Calculated properties

r²SCAN run on amorphous indium gallium oxide with an atomic In:Ga ratio of 1:1, In atom (bonded to 6 O at 2.10 to 2.34 Å), quenched structure 7, no defects (remark: such values missed their lab check, which had only other elements; a learned potential made the glass; the sign means little, as η is near 1) finished: quadrupole coupling C_Q of ¹¹⁵In = -151 MHz, field-gradient asymmetry η = 0.96
r²SCAN run on amorphous indium gallium oxide with an atomic In:Ga ratio of 2:1, In atom (bonded to 6 O at 2.12 to 2.48 Å), quenched structure 5, no defects (remark: such values missed their lab check, which had only other elements; a learned potential made the glass) finished: quadrupole coupling C_Q of ¹¹⁵In = 259 MHz, field-gradient asymmetry η = 0.30
r²SCAN run on amorphous In-Zn oxide (In:Zn = 1:1), In atom (bonded to 5 O at 2.08 to 2.20 Å), defect-free, quenched sample 7 (remark: such values missed their lab check, which had only other elements; a learned potential made the glass) finished: quadrupole coupling C_Q of ¹¹⁵In = 289 MHz, field-gradient asymmetry η = 0.81
LAK on r2SCAN geometries run on amorphous In-Ga-Zn oxide (In:Ga:Zn = 3:2:1), In atom (with a share of the trapped electrons; neighbours O at 2.13, 2.19, 2.21, 2.28 and 2.41 Å; nearest metal Ga at 2.63 Å; 1.92 Å from the defect) at an O vacancy (charge 0; the missing O was bonded to 1 In and 2 Ga; nearest metals Ga at 1.5 Å, In at 1.9 Å, Ga at 2.2 Å, Ga at 3.4 Å and Ga at 3.5 Å) (remark: such values missed their lab check, which had only other elements; a learned potential made the glass) finished: quadrupole coupling C_Q of ¹¹⁵In = -238 MHz, field-gradient asymmetry η = 0.58
HSE06 on r2SCAN geometries run on amorphous indium zinc oxide with an atomic In:Zn ratio of 5:1, In atom (bonded to 5 O; 3.90 Å from the defect) at an O vacancy holding two H (charge 0; as two H on metals; the missing O was bonded to 3 In; nearest metals In at 2.0 Å, In at 2.1 Å, In at 2.2 Å, In at 3.3 Å and Zn at 3.3 Å) (remark: such values missed their lab check, which had only other elements; a learned potential made the glass) finished: quadrupole coupling C_Q of ¹¹⁵In = 251 MHz
r²SCAN run on amorphous indium zinc oxide with an atomic In:Zn ratio of 2:1, In atom (bonded to 4 O and 1 H; to 5 O without the defect; 2.15 Å from the defect) at an O vacancy holding one H (charge +1; as H on metal; the missing O was bonded to 4 In and 1 Zn; nearest metals Zn at 2.1 Å, In at 2.3 Å, In at 2.3 Å, In at 2.5 Å and In at 2.7 Å) (remark: such values missed their lab check, which had only other elements; a learned potential made the glass) finished: quadrupole coupling C_Q of ¹¹⁵In = -254 MHz, field-gradient asymmetry η = 0.57
LAK on r2SCAN geometries run on amorphous In-Ga-Zn oxide (In:Ga:Zn = 5:1:6), In atom (with a share of the trapped electrons; neighbours O at 2.10, 2.42, 2.48, 2.49 and 2.56 Å; nearest metal Zn at 2.52 Å; 2.66 Å from the defect) at interstitial H (charge -1; as a hydroxyl; nearest metals Zn at 2.3 Å, Zn at 2.6 Å, In at 2.7 Å, In at 2.9 Å and In at 2.9 Å) (remark: such values missed their lab check, which had only other elements; a learned potential made the glass; it may ionize in a larger cell; metals trap two of the electrons, and in HSE06 such forms are almost never as stable as charge +1; includes a lasting rearrangement of the glass) finished: quadrupole coupling C_Q of ¹¹⁵In = -539 MHz, field-gradient asymmetry η = 0.20
HSE06 on r2SCAN geometries run on In-Ga-Zn oxide (amorphous, 1:1:4 metal atomic ratio), In atom (bonded to 6 O; 2.48 Å from the defect) at interstitial H (charge +1; as a hydroxyl; nearest metals Zn at 2.4 Å, In at 2.5 Å, Zn at 2.5 Å, In at 2.6 Å and Zn at 2.7 Å) (remark: such values missed their lab check, which had only other elements; a learned potential made the glass; includes a lasting rearrangement of the glass) finished: quadrupole coupling C_Q of ¹¹⁵In = 266 MHz